Computed values

- polar orthorhombic (Pca21) HfO2 with Ba on 3.12% of the cation sites and compensating vacancies on 1.56% of the O sites, stress-free, one quasi-random Hf31BaO63 cell, lowest unconstrained path found for polarization reversal in 32 formula units: DFT (PBEsol) (remark: not checked against measurements) polarization switching barrier 54.2 meV per formula unit
- ZrO2 (Pca2₁) doped with Ti at 12.5% of the cation sublattice, σ = 0, Zr28Ti4O64 SQS (one configuration), homogeneous P reversal through Pbcm, O anions traversing the metal planes: r2SCAN+rVV10 (remark: not checked against measurements) polarization switching barrier 101.6 meV per formula unit, ΔE(reversed − initial), same dopant site occupancy 0.0 meV per formula unit, ½ΔP on switching, c-axis component 70.5 μC/cm²
- polar orthorhombic (Pca21) Hf0.5Zr0.5O2 with Ga on 3.12% of the cation sites and F on 1.56% of the anion sites, stress-free, one quasi-random Zr16Hf15GaO63F cell, uniform polarization reversal with the polar and spacer layers swapping roles: DFT (PBEsol) (remark: not checked against measurements; another path to the same state is lower) polarization switching barrier 92.6 meV per formula unit
- polar Pca2₁ HfO2 with cation-site fractions of 12.5% Al and 12.5% Nb, zero stress, single Hf24Al4Nb4O64 SQS, lowest-energy unconstrained switching path found, 32 f.u. reversed: r2SCAN+rVV10 (remark: not checked against measurements; the path passes a structure below both polar states; the saddle is unconfirmed) polarization switching barrier 14.0 meV per formula unit
- polar orthorhombic HfO2 whose cation sites are 6.25% Al and 6.25% Y, with 3.12% of the O sites vacant to compensate, stress-free boundary conditions, one quasirandom Hf28Al2Y2O62 simulation cell, whole-cell polarization switching that swaps polar and spacer layers: DFT (PBEsol) (remark: not checked against measurements; the polar phase is strongly distorted) polarization switching barrier 33.3 meV per formula unit, ΔE(reversed − initial), same dopant site occupancy 25.8 meV per formula unit, ½ΔP on switching, c-axis component 34.5 μC/cm²
- wz-GaN with a cation-site Gd concentration of 16.7%, (0001) film under +1% biaxial strain, one quasirandom Ga40Gd8N48 supercell, lowest of the unconstrained polarization-reversal paths found, 48 f.u. reversed: DFT (PBEsol) (remark: not checked against measurements) polarization switching barrier 81.5 meV per formula unit
- polar Pca2₁ HfO2 with cation-site fractions of 12.5% Ga and 12.5% Nb, zero stress, single Hf24Ga4Nb4O64 SQS, lowest-energy unconstrained switching path found, 32 f.u. reversed: DFT (r2SCAN) (remark: not checked against measurements; the saddle is unconfirmed) polarization switching barrier 8.5 meV per formula unit
- HfO2 (Pca2₁) doped with Ti at 6.25% of the cation sublattice, +3% biaxially strained (111) film, disorder represented by a single Hf30Ti2O64 SQS, concerted polarization flip via Pbcm as the oxygens pass between cations from one side of their plane to the other: HSE06 on r2SCAN+rVV10 geometries (remark: not checked against measurements) polarization switching barrier 222.3 meV per formula unit
- polar orthorhombic Hf0.5Zr0.5O2 whose cation sites are 6.25% Y and 3.12% Ti, with 1.56% of the O sites vacant to compensate, σ = 0, Zr15Hf14Y2TiO63 SQS (one configuration), homogeneous P reversal through Pbcm, O anions traversing the metal planes: HSE06 on r2SCAN+rVV10 geometries (remark: not checked against measurements) polarization switching barrier 164.9 meV per formula unit
- wz-ZnO with a cation-site Ca concentration of 33.3%, stress-free, single Zn32Ca16O48 special quasirandom structure, collective polarization reversal through the hexagonal-BN-like intermediate: HSE06 on r2SCAN+rVV10 geometries (remark: not checked against measurements) polarization switching barrier 70.0 meV per formula unit
- ZrO2 (polar orthorhombic, No. 29) doped with Gd on 3.12% of cation sites and F on 1.56% of anion sites, stress-free boundary conditions, one quasirandom Zr31GdO63F simulation cell, whole-cell polarization switching that swaps polar and spacer layers: DFT (r2SCAN) (remark: not checked against measurements) polarization switching barrier 45.7 meV per formula unit, ΔE(reversed − initial), same dopant site occupancy 15.1 meV per formula unit, ½ΔP on switching, c-axis component 50.0 μC/cm²
- Hf0.5Zr0.5O2 (polar orthorhombic, No. 29) doped with Gd on 6.25% of cation sites and F on 3.12% of anion sites, stress-free boundary conditions, one quasirandom Hf15Zr15Gd2O62F2 simulation cell, whole-cell polarization switching that swaps polar and spacer layers: DFT (PBEsol) (remark: not checked against measurements) polarization switching barrier 68.2 meV per formula unit, ΔE(reversed − initial), same dopant site occupancy 35.9 meV per formula unit, ½ΔP on switching, c-axis component 51.3 μC/cm²
- wurtzite Ga0.75Sc0.25N with Gd on 8.33% of the cation sites, stress-free, one quasi-random Ga32Sc12Gd4N48 cell, uniform polarization reversal through the layered hexagonal structure: DFT (LDA) (remark: not checked against measurements) polarization switching barrier 211.0 meV per formula unit, ΔE(reversed − initial), same dopant site occupancy 9.1 meV per formula unit
- polar orthorhombic Hf0.5Zr0.5O2 (space group 29) with cation-site Y at 6.25% and compensating O vacancies on 1.56% of the O sublattice, (111) film with ε_xx = ε_yy = -3% in the film plane, one Hf15Zr15Y2O63 SQS supercell, all polar units switched together via the tetragonal phase: r2SCAN+rVV10 (remark: not checked against measurements) polarization switching barrier 35.1 meV per formula unit, ΔE(reversed − initial), same dopant site occupancy 20.6 meV per formula unit, ½ΔP on switching, c-axis component 52.3 μC/cm², out-of-plane P_s 31.5 μC/cm²
- polar orthorhombic Hf0.5Zr0.5O2 (space group 29) with cation-site Gd at 6.25% and compensating O vacancies on 1.56% of the O sublattice, (001) film under +3% biaxial strain, one quasirandom Hf15Zr15Gd2O63 supercell, lowest of the unconstrained polarization-reversal paths found, 32 f.u. reversed: DFT (LDA) (remark: not checked against measurements; the path passes a structure below both polar states; its saddle is one of uniform reversal) polarization switching barrier 22.8 meV per formula unit
- polar orthorhombic ZrO2 whose cation sites are 12.5% Y and 6.25% Si, with 3.12% of the O sites vacant to compensate, zero stress, single Zr26Y4Si2O62 SQS, lowest-energy unconstrained switching path found, 32 f.u. reversed: r2SCAN+rVV10 (remark: not checked against measurements) polarization switching barrier 73.7 meV per formula unit
- polar orthorhombic (Pca21) Hf0.5Zr0.5O2, (001) film at -1% biaxial strain, one quasi-random Hf16Zr16O64 cell, uniform polarization reversal through the tetragonal structure: HSE06 on r2SCAN+rVV10 geometries (remark: not checked against measurements) polarization switching barrier 61.3 meV per formula unit
- Hf0.5Zr0.5O2 (Pca2₁) doped with Ge at 6.25% of the cation sublattice, (001) film with ε_xx = ε_yy = +2% in the film plane, one Hf15Zr15Ge2O64 SQS supercell, all polar units switched together via the tetragonal phase: DFT (PBEsol) (remark: not checked against measurements; the tetragonal structure is distorted) polarization switching barrier 10.6 meV per formula unit, ΔE(reversed − initial), same dopant site occupancy 6.8 meV per formula unit, ½ΔP on switching, c-axis component 37.3 μC/cm²
- polar orthorhombic HfO2 (space group Pca2₁), (101) orientation, -2% biaxial strain, uniform P reversal, polar ↔ spacer layer exchange: DFT (r2SCAN) (remark: not checked against measurements) polarization switching barrier 34.7 meV per formula unit, ½ΔP on switching, c-axis component 55.9 μC/cm²
- polar orthorhombic Hf0.5Zr0.5O2 whose cation sites are 6.25% La and 3.12% Si, with 1.56% of the O sites vacant to compensate, zero stress, single Zr15Hf14La2SiO63 SQS, lowest-energy unconstrained switching path found, 32 f.u. reversed: r2SCAN+rVV10 (remark: not checked against measurements) polarization switching barrier 18.8 meV per formula unit
- wz-Al0.67Sc0.33N with a cation-site Ga concentration of 16.7%, (0001) film under -2% biaxial strain, one quasirandom Al24Sc16Ga8N48 supercell, lowest of the unconstrained polarization-reversal paths found, 48 f.u. reversed: DFT (LDA) (remark: not checked against measurements) polarization switching barrier 78.7 meV per formula unit
- wurtzite-type GaN with zinc substituted on 12.5% and silicon on 12.5% of the cation sites, zero stress, single Ga36Zn6Si6N48 SQS, lowest-energy unconstrained switching path found, 48 f.u. reversed: HSE06 on r2SCAN+rVV10 geometries (remark: not checked against measurements) polarization switching barrier 93.5 meV per formula unit
- polar orthorhombic HfO2 (space group 29) with cation-site Cd at 3.12% and compensating O vacancies on 1.56% of the O sublattice, zero stress, single Hf31CdO63 SQS, lowest-energy unconstrained switching path found, 32 f.u. reversed: HSE06 on r2SCAN+rVV10 geometries (remark: not checked against measurements) polarization switching barrier 63.9 meV per formula unit
- polar Pca2₁ ZrO2 with cation-site fractions of 6.25% Y and 6.25% Nb, (001) film with ε_xx = ε_yy = -2% in the film plane, one Zr28Y2Nb2O64 SQS supercell, all polar units switched together via the tetragonal phase: DFT (r2SCAN) (remark: not checked against measurements) polarization switching barrier 35.2 meV per formula unit, ΔE(reversed − initial), same dopant site occupancy -3.5 meV per formula unit, ½ΔP on switching, c-axis component 58.3 μC/cm²